| formula | space group | system | method | remark | result |
|---|---|---|---|---|---|
| zinc-blende InP | F-43m | Ga_P center, charge +3, spin 1/2, about Cs symmetry, nucleus: P with 4 In at 2.56 to 2.59 Å, 3.21 Å from the atom with the most spin, mean of 2 alike | DD-PBE0 on HSE06 geometries | this charge is never the stable one | Voronoi spin population of the atom 0.083 electrons |
| thermal atomic layer deposition of Cu on Cu(111) using [CuCl]3, O2 and NH3, pulsed in that order | - | doses: 10 Pa for 2 s then 100 Pa for 10 s then 100 Pa for 10 s, with 5 s purges | a mean-field microkinetic model on optB88-vdW//rev-vdW-DF2 (worse than guessing on published processes) | this model missed its lab check; growth may be false or begin too cold, as the functionals may put it too far downhill; saturation is unsure, as dense layers rebuild the surface; no growth of Cu, with solid CuO favoured | net Cu growth per cycle at 100 °C 0.00 atoms/nm² |
| monoclinic HfO2 | P21/c | Sn on Hf's site next to Y on Hf's site, charge 0, spin 1/2, about C1 symmetry, nucleus: Hf with 7 O at 2.03 to 2.20 Å, 2.2 Å from the atom with the most spin | PBEsol on HSE06 geometries | - | Voronoi spin population of the atom -0.005 electrons |
| hydroxylated alpha-phase Al2O3 (0001) with 15.3 × 10¹⁴ bridging OH groups per cm² | - | O atom (in a molecule with no bond to the surface; bonded to H and O; accepting an H bond from O) of intact adsorbed H2O2, coverage 0.73 per nm² | r2SCAN on r2SCAN+rVV10 geometries | - | ground-state q_Bader(O) -0.67 e |
| surface step Rh(acac)3* → Rh(acac)2* + acac* on a slab of Rh(211) carrying 1.1 preadsorbed acetylacetonate per nm² | - | 1.78 nm² cell, acac: acetylacetonate | r2SCAN+rVV10//rev-vdW-DF2 | the same calculation in rev-vdW-DF2 missed its lab check on clean surfaces' barriers; DFT didn't follow the whole path; the slab's lower magnetic state isn't used | E_TS − E_IS, with the adsorbed reactant as initial state 1.37 eV |
| single Co adatom on 1 ML pseudomorphic Cu/Ir(111) | - | - | transition-state theory on r2SCAN+rVV10 | not checked against measurements; the added element's arrangement is assumed | hopping rate per path in the easiest direction at 25 °C 9.8e+10 s⁻¹ |
| anatase TiO2 co-doped with 1 Al and 1 V on Ti sites per 16 formula units | - | lowest arrangement found, stress-free, space group Pm, the ideal anatase cell's axes a ≤ b | PBEsol | not checked against measurements | a-axis lattice constant 3.756 Å; b-axis length 3.761 Å; cell length c 9.510 Å; volume per formula unit 33.58 Å^3; largest departure of a unit-cell angle from 90° 0.2 ° |
| Al(CH3)3 adsorbed on Ru(0001) precovered with 1.3 hfac per nm² | - | 1.59 nm² cell, hfac: hexafluoroacetylacetonate | optB88-vdW//rev-vdW-DF2 | the same calculation in rev-vdW-DF2 missed its lab check on clean surfaces; an adsorbed state may be short-lived | adsorption energy ΔE_ads (exothermic negative) -1.92 eV |